First-principles data

F-43m AlSb(110) on Fd-3m ZnGa2O4(110) was studied in r2SCAN+rVV10, where its ideal work of separation (W_sep) equals 1.54 J/m2, its minimum interfacial distance equals 1.80 Å and its interface dipole Δ equals -0.06 eV.
the P6_3/mcm pentatitanium trisilicide (10-10)/Fm-3m thorium monoselenide (100) interface was studied in r2SCAN+rVV10, where its ideal work of separation (W_sep) equals 2.48 J/m2, its minimum interfacial distance equals 2.48 Å and its Φ(Ti5Si3) − Φ(ThSe) equals 0.94 eV.